Calculations on V2MoPd (P4/nmm) (on the lattice of V2MoAu) with DFT (PBEsol) yield a 300 K lattice-scattering resistivity in the basal plane of 21.77 micro-ohm cm, a c-axis electron-phonon resistivity at 300 K of 41.11 micro-ohm cm, an electron-phonon interaction constant lambda of 0.368 and an electron MFP at 300 K of 5.812 nm. Calculations on ordered WGe0.5Si1.5 (P4/nmm) with DFT (r2SCAN) yield a 300 K lattice-scattering resistivity in the basal plane of 15.67 micro-ohm cm, a c-axis electron-phonon resistivity at 300 K of 10.41 micro-ohm cm, an electron-phonon interaction constant lambda of 0.095 and an electron MFP at 300 K of 39.58 nm. With DFT (r2SCAN), we obtain for intermetallic PtAu (P4/nmm) (4/4 SL) a 300 K lattice-scattering resistivity in the basal plane of 10.43 micro-ohm cm, a c-axis electron-phonon resistivity at 300 K of 15.30 micro-ohm cm, an electron-phonon interaction constant lambda of 0.434 and an electron MFP at 300 K of 10.73 nm. Measurements on Au0.5Pt0.5 (alloy) find a resistivity of 43.5 μΩ cm (quenched single-phase solid solution, approximate maximum near 50% Au). Calculations on intermetallic WPtRu (P4/nmm) (using the WPtCu cell parameters) with DFT (PBEsol) yield a 300 K lattice-scattering resistivity in the basal plane of 13.62 micro-ohm cm, a c-axis electron-phonon resistivity at 300 K of 63.72 micro-ohm cm, an electron-phonon interaction constant lambda of 0.457 and an electron MFP at 300 K of 5.275 nm. With DFT (r2SCAN), we obtain for intermetallic TaV2 (I4/mmm) a 300 K lattice-scattering resistivity in the basal plane of 30.69 micro-ohm cm, a c-axis electron-phonon resistivity at 300 K of 60.31 micro-ohm cm, an electron-phonon interaction constant lambda of 1.251 and an electron MFP at 300 K of 1.656 nm. Calculations on ordered Ca0.5Sr1.5Zn (P4mm) (using the BaSr3Zn2 cell parameters) with DFT (r2SCAN) yield a 300 K lattice-scattering resistivity in the basal plane of 29.41 micro-ohm cm, a c-axis electron-phonon resistivity at 300 K of 30.07 micro-ohm cm, an electron-phonon interaction constant lambda of 0.306 and an electron MFP at 300 K of 7.727 nm. Calculations on Ti2WNi (P4/mmm) with DFT (r2SCAN) yield a 300 K lattice-scattering resistivity in the basal plane of 22.00 micro-ohm cm, a c-axis electron-phonon resistivity at 300 K of 33.51 micro-ohm cm, an electron-phonon interaction constant lambda of 0.522 and an electron MFP at 300 K of 4.023 nm. With DFT (PBEsol), we obtain for lanthanum nickel copper silicide (LaNiCuSi2) (I-4m2) (using the ZrNiCuSi2 cell parameters) a 300 K lattice-scattering resistivity in the basal plane of 24.42 micro-ohm cm, a c-axis electron-phonon resistivity at 300 K of 16.11 micro-ohm cm, an electron-phonon interaction constant lambda of 0.410 and an electron MFP at 300 K of 6.363 nm.